* bare W(110), tetrakis(dimethylamido)hafnium adsorbed on a full inhibitor layer of trimethylamine (bound by NMe3 → C3H8N* + ½ H2; 3.4 per nm²), less one molecule per cell,, 1.48 nm² cell: r2SCAN+rVV10 closest H···W contact, H of the molecule to W of the surface 2.60 angstrom, precursor Hf height relative to the top of the undisturbed layer (highest heavy atom) 3.0 angstrom, Bader net charge of the adsorbate -0.04 e